tetragonal Fe2BaAs2 (I4/mmm)
functional: AM05
N(E) within ~0.4 eV of EF: 0.862 states/eV per atom

WMoTe4 (P-6m2)
functional: rVV10
a-axis length: 3.597 angstrom
lattice parameter c: 14.24 angstrom
density ρ: 8.220 g/cm3
mean NN distance: 2.767 angstrom
mean bond length at the W site for 6-fold coordination: 2.769 angstrom

trigonal TiHgN2 (P3m1)
functional: AM05
elastic tensor component C33: 253.9 GPa
elastic tensor component C44: 17.52 GPa
Poisson's ratio (Hill): 0.395
speed of sound (longitudinal, polycrystalline): 4.665 km s⁻¹
speed of sound (shear waves, polycrystal): 1.941 km s⁻¹
elastic Debye temperature θD: 270.3 K

HfRu, (110) film, about 9 Å thick, with Zr for the outermost Hf
functional: DFT-LDA
work function Φ: 4.52 eV

tetragonal CdAl2 (I4/mmm)
functional: GGA-PBE
a-axis length: 3.034 angstrom
lattice parameter c: 12.30 angstrom

stishovite (SiO2), neutral fluorine interstitial (F_{i}), 24-site supercell
functional: GGA-PBE
total spin moment per cell: 1 μB
maximum spin magnetic moment on a single atom: 0.513 μB

In3GaTe2Se2 (Cm)
functional: DFT-LDA
arithmetic mean of the Voigt and Reuss shear moduli: 14.62 GPa
polycrystalline Young's modulus (Hill): 37.20 GPa
Poisson's ratio (Hill): 0.272

IrCoAl2 (P4/mmm), Au substituting for Co, 25% Au
functional: GGA-PBE
N(E) within ~0.4 eV of EF: 0.353 states/eV per atom
spin polarization ratio near the Fermi energy: 9.85 %
total spin moment per cell: 1.837 μB
maximum spin magnetic moment on a single atom: 0.643 μB